- Pt3TeS2Se3, freestanding sheet: HSE06 (remark: doubtful) ionization potential 5.89 eV
- MgSbSe2Br in C2/m, (110) surface, 11.3 Å film: PBEsol ionization potential 5.76 eV
- orthorhombic ZrF4 in #68, freestanding sheet, 1L: r²SCAN+D3(BJ) ionization potential 10.35 eV
- monoclinic AuScBaS3 in #11, (0 1 0) face, slab thickness = 5.9 Å: LDA ionization potential 4.84 eV
- monoclinic Ga3TeSeS in #8, freestanding sheet, 2L: r2SCAN (remark: doubtful) ionization potential 5.17 eV
- orthorhombic AuNa2RbO2 in #58, (1 0 0) face, slab thickness = 11.2 Å: LDA ionization potential 3.60 eV
- monoclinic BiCuSrS3 in #11, (0 1 0) face, slab thickness = 3.9 Å: PBEsol+D3(BJ) ionization potential 4.51 eV
- orthorhombic CaBaO2 in #62, (0 1 0) face, slab thickness = 7.3 Å: HSE06 ionization potential 3.58 eV
- orthorhombic PdK2S2 in #36, (0 1 0) face, slab thickness = 5.7 Å: HSE06 ionization potential 3.36 eV
- CuI, neutral I vacancy (VI) in a sheet, periodic cell with 36 atoms: HSE06 ionization potential 5.79 eV
- trigonal TiHf2SiC4 in #156, (11-20) face, slab thickness = 8.5 Å: vdW-DF3-opt1 ionization potential 3.82 eV
- rhombohedral Ga2SeS in #160, freestanding sheet, 1L: r²SCAN+D3(BJ) (remark: doubtful) ionization potential 6.35 eV
- monoclinic K5H3F2 in #12, (0 1 0) face, slab thickness = 7.7 Å: PBEsol+D3 ionization potential 3.14 eV
- trigonal AlPSiS in #156, freestanding sheet, 1L: rVV10 (remark: doubtful) ionization potential 6.36 eV
- GaAl2As3 in Pmn21, (010) surface, 12.1 Å film: HISS ionization potential 5.84 eV
- CdHg2Zn2Se5 in R3m, (11-20) surface, 4.2 Å film: PBEsol ionization potential 5.61 eV
- rhombohedral Cd3Mg2SSe4 in #160, (11-20) face, slab thickness = 8.4 Å: LAK ionization potential 6.24 eV
- monoclinic CdAg2GeSe3Te in #8, (0 1 0) face, slab thickness = 12.6 Å: r2SCAN ionization potential 5.79 eV
- orthorhombic PbCa2 in #62, (1 0 0) face, slab thickness = 7.4 Å: HSE06 ionization potential 3.03 eV
- hexagonal ScFrSe2 in #194, (11-20) face, slab thickness = 8.0 Å: N12-SX ionization potential 4.32 eV
- Sr2TiO3F2 in P4/nmm, (100) surface, 3.8 Å film: r²SCAN+D3(BJ) ionization potential 6.45 eV
- SiO2, (10-11) thin film, about 14 Å thick, with selenium in place of the outermost oxygen: HSE06 ionization potential 6.82 eV
- trigonal BeBaPH in #156, (11-20) face, slab thickness = 13.9 Å: PBEsol ionization potential 3.77 eV
- trigonal CdAt2 in #164, freestanding sheet, 3L: rev-vdW-DF2 ionization potential 5.89 eV
- tetragonal SiSe2 in #115, freestanding sheet, 3L: LDA+SOC ionization potential 4.99 eV
- CaGeO3 in R-3, (11-20) surface, 5.2 Å film: vdW-DF3-opt2 ionization potential 6.29 eV
- hexagonal BeNaSb in #194, (11-20) face, slab thickness = 6.2 Å: HSE06 ionization potential 4.78 eV
- rhombohedral ZrNa2Cl6 in #148, freestanding sheet, 2L: HSE06+D3(BJ) ionization potential 9.07 eV
- InLiSi2O6 pyroxene, (0 0 1) face, slab thickness = 5.1 Å: mBEEF ionization potential 6.41 eV
- monoclinic Ga4TeS3 in #8, freestanding sheet, 1L: HSE06+D3 (remark: doubtful) ionization potential 5.72 eV
- InGaAs2 in Pmc21, (010) surface, 14.4 Å film: r²SCAN+D3(BJ) ionization potential 4.93 eV
- monoclinic IrCs4O4 in #12, (0 1 0) face, slab thickness = 13.3 Å: PBEsol ionization potential 2.73 eV